Simulation summary

compound, symmetry, case, functional, remark, quadrupole coupling eQVzz/h of ⁹¹Zr [MHz], net spin on the atom (in its Voronoi cell) [electrons]
monoclinic ZrO2, No. 14, "point defect La_Zr, charge +1, spin 1, about C1 symmetry, nucleus: Zr with 7 O at 2.05 to 2.21 Å, 2.05 Å from the atom with the most spin", DD-PBE0 on HSE06 geometries, "a lower, rearranged state exists", 13.9, -0.026